First-principles data

Compound & Symmetry & System & Functional & Remark & Result \\
\hline
C15b Ni5Zr & - & biaxially strained by +2.4% in the (111) plane & SevenNet-l3i5 (machine-learned potential) & - & strain energy 12.77 meV per atom; ⟨σ_∥⟩ (tension positive) 6.554 GPa \\
tetragonal Pd2CaP2 & No. 139 & biaxially strained by +3% in the (001) plane & r²SCAN & - & volume 17 Å^3/atom \\
ferroelectric orthorhombic HfO2 & - & +3% [100]/[010] shear strain & GGA-PBEsol & - & hole conductivity effective mass (directional harmonic mean) 2.094 mₑ; strain energy 4.219 meV per atom; shear stress τ 4.079 GPa \\
ScTi3N4 & Pm-3m & - & GGA-PBE & - & mean density of states in a window of roughly ±0.2 eV centred on E_F 0.388 states/eV per atom \\
tetragonal AlLaMgO4 & No. 107 & - & GGA-PBE & - & computed lowest direct band-gap energy E_dir 2.474 eV \\
HfZr3N4 & P-6m2 & - & RPBE & - & mean density of states in a window of roughly ±0.4 eV centred on E_F 0.277 states/eV per atom \\
rhombohedral CoFeCrScO6 & No. 146 & +2.25% [1-100]/[0001] shear strain & r²SCAN & - & magnetic moment per atom 0.8 Bohr magnetons per atom \\
tetragonal PbBi2Ba & No. 123 & - & BLYP & - & lowest zone-center optical phonon frequency (negative if imaginary) -41.48 cm⁻¹ \\
tetragonal VW2HfN2 & No. 99 & at 4 GPa & GGA-PBE & - & mean density of states in a window of roughly ±0.2 eV centred on E_F 0.402 states/eV per atom \\
hexagonal SnNi2 & No. 194 & - & LDA & without LO-TO splitting & highest-frequency Γ mode without LO–TO splitting 269 cm⁻¹ \\
rhombohedral Cd2BVO6 & No. 146 & - & PET-OMat-S (machine-learned potential) & without LO-TO splitting & highest-frequency Γ mode without LO–TO splitting 1070 cm⁻¹ \\
tetragonal IrRuGeSi & No. 99 & - & LDA (VWN) & - & mean density of states in a window of roughly ±0.2 eV centred on E_F 0.475 states/eV per atom \\
trigonal AlCu7Ag8 & No. 156 & - & PET-OMat-S (machine-learned potential) & - & C44 29.81 GPa; Poisson's ratio (Hill) 0.363; v_L (polycrystal) 4.005 km s⁻¹; transverse elastic wave velocity in the polycrystal 1.858 km s⁻¹; θ_D from the mean sound velocity 251.6 K \\
rhombohedral Sn2AuRhZr2 & No. 160 & - & GGA-PBE & - & electron effective mass 1.00 mₑ \\
Nb2InC MAX phase & P63/mmc & - & WC & - & mean density of states in a window of roughly ±0.2 eV centred on E_F 0.455 states/eV per atom \\
monoclinic Co5Fe & No. 8 & +5.4% [001]/[010] shear strain & MACE-MPA-0 (machine-learned potential) & - & strain energy 6.273 meV per atom; shear stress τ 3.391 GPa \\
orthorhombic GeZr2SiO8 & No. 44 & - & LDA & doubtful: it includes the strain energy of another functional's geometry & configurational energy relative to the ordered Cmm2 structure containing 60% unlike pairs 0.526 meV per atom \\
Ge2TiSnO6 & I4mm & at 6 GPa & GGA-PBEsol & - & volume 12 Å^3/atom \\
trigonal Sn3SeTe2 & No. 164 & +2.4% biaxial (0001) strain at constant perpendicular cell length & GGA-PBE & - & strain energy 11.08 meV per atom; ⟨σ_∥⟩ (tension positive) 2.187 GPa \\
hexagonal AlYLa2O6 & No. 187 & - & SCAN & doubtful & electron effective mass 0.46 mₑ \\
CoSi2 & Cmce & - & GGA-PBE & - & computed band gap 0.0 eV \\
orthorhombic ZrHf5Sc2N2 & No. 38 & -2.25% biaxial (100) strain at constant perpendicular cell length & GGA-PBE & - & mean density of states in a window of roughly ±0.2 eV centred on E_F 0.637 states/eV per atom; strain energy 18.95 meV per atom; ⟨σ_∥⟩ (tension positive) -7.649 GPa \\
orthorhombic AlCoTa & No. 65 & - & GGA-PBEsol & - & volume 14 Å^3/atom \\
orthorhombic RuSrO3 & No. 63 & - & GGA-PBE & doubtful: it includes the strain energy of another functional's geometry & relative total energy (I4/mcm phase taken as zero) 27.07 meV per atom \\